Computed values

Within B2GP-PLYP-D3(BJ)//ωB97X-D3(BJ), CH₂NH₂ → NH₂ + CH₂ (gas phase) (parent molecule: aminomethyl radical) (remark: not checked against measurements) is found to have a bond dissociation energy at 0 K of 4.30 eV. Mo(CO)₅(PF₃) → Mo(CO)₅ + PF₃ (gas phase) was studied in PBE0-D3(BJ)//ωB97X-D3(BJ) (remark: not checked against measurements), where its bond dissociation energy at 0 K equals 1.65 eV. the gas-phase dissociation WCl5(OEt) → WCl5 + OEt was studied in ωB97M-V//ωB97X-D3(BJ) (remark: not checked against measurements; a structure keeps a stray imaginary mode), where its bond dissociation energy at 0 K equals 2.59 eV. the gas-phase dissociation Me-amd → CH3NC(CH3)N + CH3 (parent molecule: the neutral radical of the N,N'-dimethylacetamidinato ligand) was studied in PBE0-D3(BJ)//ωB97X-D3(BJ) (remark: not checked against measurements), where its bond dissociation energy at 0 K equals 3.13 eV. Within ωB97M-V//ωB97X-D3(BJ), the gas-phase dissociation MoSCl → MoS + Cl (remark: not checked against measurements) is found to have a bond dissociation energy at 0 K of 4.45 eV. Within PBE0-D3(BJ)//ωB97X-D3(BJ), AlCl(AsH₃) → AlCl + AsH₃ (gas phase) (remark: not checked against measurements) is found to have a bond dissociation energy at 0 K of 0.14 eV. Within ωB97M-V//ωB97X-D3(BJ), the reaction GaBrI(g) → GaI(g) + Br(g) (remark: not checked against measurements) is found to have a bond dissociation energy at 0 K of 1.55 eV. the gas-phase dissociation Mo(NtBu)2Me → Mo(NtBu)2 + CH3 was studied in PBE0-D3(BJ)//ωB97X-D3(BJ) (remark: not checked against measurements; a ground state's spin is unsure), where its bond dissociation energy at 0 K equals 2.90 eV. Within r²SCAN-D4//ωB97X-D3(BJ), the reaction SbO₂Cl(g) → SbOCl(g) + O(g) (remark: not checked against measurements) is found to have a bond dissociation energy at 0 K of 2.34 eV. the gas-phase dissociation SnMe3I → SnMe3 + I was studied in ωB97M-V//ωB97X-D3(BJ) (remark: not checked against measurements), where its bond dissociation energy at 0 K equals 2.99 eV. the gas-phase dissociation Al(iPr)Cl → Al(iPr) + Cl was studied in B2GP-PLYP-D3(BJ)//ωB97X-D3(BJ) (remark: not checked against measurements), where its bond dissociation energy at 0 K equals 3.69 eV. Within r²SCAN-D4//ωB97X-D3(BJ), the reaction WH₂Cl₃(g) → WHCl₃(g) + H(g) (remark: not checked against measurements; a structure keeps a stray imaginary mode) is found to have a bond dissociation energy at 0 K of 2.22 eV. the gas-phase dissociation Si(tBu)F2 → Si(tBu)F + F was studied in PBE0-D3(BJ)//ωB97X-D3(BJ) (remark: not checked against measurements), where its bond dissociation energy at 0 K equals 5.26 eV. Within PBE0-D3(BJ)//ωB97X-D3(BJ), the gas-phase dissociation BCl3(py) → BCl2(py) + Cl (py: pyridine) (remark: not checked against measurements) is found to have a bond dissociation energy at 0 K of 3.58 eV. Within ωB97M-V//ωB97X-D3(BJ), the reaction GeHI₃(g) → GeI₃(g) + H(g) (remark: not checked against measurements) is found to have a bond dissociation energy at 0 K of 2.95 eV. Within PBE0-D3(BJ)//ωB97X-D3(BJ), the gas-phase dissociation HfCl3(NHMe) → HfCl3 + NHMe (remark: not checked against measurements) is found to have a bond dissociation energy at 0 K of 4.30 eV. Within CCSD(T)//ωB97X-D3(BJ), VO(OH)₃ → VO(OH)₂ + OH (gas phase) (remark: not checked against measurements; some of this molecule's thresholds have a large triples correction) is found to have a bond dissociation energy at 0 K of 4.25 eV. Within ωB97M-V//ωB97X-D3(BJ), the gas-phase dissociation SiMeI3 → SiMeI2 + I (remark: not checked against measurements) is found to have a bond dissociation energy at 0 K of 3.04 eV. the reaction GeH(OH)(g) → Ge(OH)(g) + H(g) was studied in r²SCAN-D4//ωB97X-D3(BJ) (remark: not checked against measurements), where its bond dissociation energy at 0 K equals 2.80 eV. the gas-phase dissociation SiH2(iPr) → SiH2 + iPr was studied in PBE0-D3(BJ)//ωB97X-D3(BJ) (remark: not checked against measurements), where its bond dissociation energy at 0 K equals 2.54 eV. the reaction RuF₄(g) → RuF₃(g) + F(g) was studied in PBE0-D3(BJ)//ωB97X-D3(BJ) (remark: not checked against measurements), where its bond dissociation energy at 0 K equals 3.46 eV. Within B2GP-PLYP-D3(BJ)//ωB97X-D3(BJ), the gas-phase dissociation CHCl2I → CCl2I + H (remark: not checked against measurements) is found to have a bond dissociation energy at 0 K of 3.82 eV. Within PBE0-D3(BJ)//ωB97X-D3(BJ), the gas-phase dissociation RuCp(CO)2 → RuCp(CO) + CO (remark: not checked against measurements) is found to have a bond dissociation energy at 0 K of 2.44 eV. Within B2GP-PLYP-D3(BJ)//ωB97X-D3(BJ), the gas-phase dissociation Ru(EtCp)Et(CO)2 → Ru(EtCp)(CO)2 + C2H5 (remark: not checked against measurements) is found to have a bond dissociation energy at 0 K of 2.34 eV.